Calculated properties

## Cd2Hg2Se3Te in P3m1
PBEsol results
wavenumber of the lowest-lying optical phonon at the Brillouin zone centre (negative if imaginary): 19.34 cm-1

## Cs3Sc2AlSb3H3 in R3
PBEsol results
bulk elastic modulus: 22 GPa

## zinc-blende InP in F-43m
LDA results
calculated band gap: 0.56 eV
measured: band gap = 1.3 eV (300 K)

## Cd3ZnHgSe3Te2 in Cm
HISS results
calculated band gap: 1.15 eV

## Zn3SSeTe in Cm
CHGNet 0.3.0 (machine-learned potential) results
atomic volume: 24.4 A^3/atom

## ZnTiGa2 in P4/mmm, on the lattice of MgTiGa2
LDA results
remark: without LO-TO splitting
ω_max(Γ): 248 cm-1

## VTaNbC3 in P-3m1
MS-B86bl results
N(E) within ~0.4 eV of EF: 0.407 states/eV per atom

## CoPd3Ni8 in C2/m
r2SCAN results
magnetic moment: 0.77 μB per atom

## MgZn5S4Se2 in P3m1, +2% biaxial strain in the (0001) plane, other dimensions held
r2SCAN results
E(ε) − E(0): 8.300 meV per atom
direction-averaged in-plane stress σip (positive for tension): 3.012 GPa

## Au2B in P6_3/mmc
r2SCAN results
remark: without LO-TO splitting
ω_max(Γ): 386 cm-1

## InAl5P4Bi2 in P3m1
PET-MAD-S 1.6 (machine-learned potential) results
bulk elastic modulus: 63 GPa

## La2Zn2PSbO2 in P4mm, +3% uniaxial strain along [100]
sX-LDA results
calculated Eg (direct): 0.391 eV